* In2Cu2La (C2/m, no. 12): r2SCAN ħω_p (intraband, unscreened) 4.42 eV, smallest principal Drude plasma energy ħω_p 4.08 eV, lowest plasmon energy 12.27 eV, localised surface plasmon Q factor (−ε_1/ε_2) for 633 nm light 0.12, solar absorptance α_s (opaque) 41 %, daylight transmittance of a 10 nm film 26 %
* AuGeTe (P21/c, no. 14): r2SCAN+rVV10 ħω_p (intraband, unscreened) 3.65 eV, smallest principal Drude plasma energy ħω_p 1.71 eV, lowest plasmon energy 15.62 eV, solar absorptance α_s (opaque) 44 %, daylight transmittance of a 10 nm film 23 %, bandwidth of hyperbolic dispersion 0.00 eV
* Al11Mg3 (Immm, no. 71): r2SCAN ħω_p (intraband, unscreened) 7.14 eV, smallest principal Drude plasma energy ħω_p 6.29 eV, lowest plasmon energy 14.53 eV, localised surface plasmon Q factor (−ε_1/ε_2) for 633 nm light 1.2, solar absorptance α_s (opaque) 16 %, daylight transmittance of a 10 nm film 9 %
* SnVZr (I4/mmm, no. 139): r2SCAN ħω_p (intraband, unscreened) 3.04 eV, smallest principal Drude plasma energy ħω_p 1.50 eV, lowest plasmon energy 16.09 eV, solar absorptance α_s (opaque) 48 %, daylight transmittance of a 10 nm film 23 %, bandwidth of hyperbolic dispersion 0.00 eV
* Rh4LaGe6 (I-42m, no. 121): r2SCAN ħω_p (intraband, unscreened) 2.83 eV, smallest principal Drude plasma energy ħω_p 0.97 eV, lowest plasmon energy 16.90 eV, solar absorptance α_s (opaque) 51 %, daylight transmittance of a 10 nm film 19 %, bandwidth of hyperbolic dispersion 0.00 eV
* Pd2PtAs (Cmcm): r2SCAN ħω_p (intraband, unscreened) 4.67 eV, smallest principal Drude plasma energy ħω_p 3.90 eV, localised surface plasmon Q factor (−ε_1/ε_2) for 633 nm light 0.18, solar absorptance α_s (opaque) 41 %, daylight transmittance of a 10 nm film 28 %, bandwidth of hyperbolic dispersion 0.00 eV
* GeSe2F5 (C2/m, no. 12): r2SCAN+rVV10 ħω_p (intraband, unscreened) 1.71 eV, smallest principal Drude plasma energy ħω_p 0.08 eV, lowest plasmon energy 1.28 eV, interband absorption edge 3.53 eV, above-plasmon transparency window width 2.24 eV, solar absorptance α_s (opaque) 83 %
* Y2PtGa3 (Fmmm): r2SCAN ħω_p (intraband, unscreened) 4.06 eV, smallest principal Drude plasma energy ħω_p 3.14 eV, lowest plasmon energy 13.83 eV, localised surface plasmon Q factor (−ε_1/ε_2) for 633 nm light 0.05, solar absorptance α_s (opaque) 43 %, daylight transmittance of a 10 nm film 31 %
* Au3Bi (R-3m): r2SCAN ħω_p (intraband, unscreened) 3.64 eV, smallest principal Drude plasma energy ħω_p 3.48 eV, lowest plasmon energy 10.75 eV, localised surface plasmon Q factor (−ε_1/ε_2) for 633 nm light 0.13, solar absorptance α_s (opaque) 39 %, daylight transmittance of a 10 nm film 18 %
* InAuPt2 (P4/mmm, no. 123): r2SCAN ħω_p (intraband, unscreened) 3.38 eV, smallest principal Drude plasma energy ħω_p 3.12 eV, lowest plasmon energy 20.06 eV, localised surface plasmon Q factor (−ε_1/ε_2) for 633 nm light 0.31, solar absorptance α_s (opaque) 38 %, daylight transmittance of a 10 nm film 21 %
* NiPtO4 (I41md): r2SCAN+U ħω_p (intraband, unscreened) 2.10 eV, smallest principal Drude plasma energy ħω_p 1.58 eV, lowest plasmon energy 8.88 eV, solar absorptance α_s (opaque) 62 %, daylight transmittance of a 10 nm film 65 %, bandwidth of hyperbolic dispersion 0.00 eV
* TaFeRhGa (F-43m): r2SCAN ħω_p (intraband, unscreened) 2.78 eV, lowest plasmon energy 16.67 eV, solar absorptance α_s (opaque) 49 %, daylight transmittance of a 10 nm film 22 %, mean interband ε″ (800–2500 nm) 28
* Bi2Ga2In3 (C2/m, no. 12): r2SCAN+rVV10 ħω_p (intraband, unscreened) 5.52 eV, smallest principal Drude plasma energy ħω_p 4.91 eV, lowest plasmon energy 12.49 eV, localised surface plasmon Q factor (−ε_1/ε_2) for 633 nm light 0.71, solar absorptance α_s (opaque) 25 %, daylight transmittance of a 10 nm film 13 %
* Co7Pd (P-6m2): r2SCAN ħω_p (intraband, unscreened) 6.32 eV, smallest principal Drude plasma energy ħω_p 6.17 eV, localised surface plasmon Q factor (−ε_1/ε_2) for 633 nm light 0.29, solar absorptance α_s (opaque) 30 %, daylight transmittance of a 10 nm film 13 %, bandwidth of hyperbolic dispersion 0.00 eV
* Au2YSi2 (I4/mmm, no. 139): r2SCAN ħω_p (intraband, unscreened) 4.99 eV, smallest principal Drude plasma energy ħω_p 4.92 eV, lowest plasmon energy 15.47 eV, solar absorptance α_s (opaque) 45 %, daylight transmittance of a 10 nm film 24 %, bandwidth of hyperbolic dispersion 0.00 eV
* SrPt2Al3 (C2/m): r2SCAN ħω_p (intraband, unscreened) 3.92 eV, smallest principal Drude plasma energy ħω_p 2.45 eV, lowest plasmon energy 14.77 eV, localised surface plasmon Q factor (−ε_1/ε_2) for 633 nm light 0.99, solar absorptance α_s (opaque) 32 %, daylight transmittance of a 10 nm film 40 %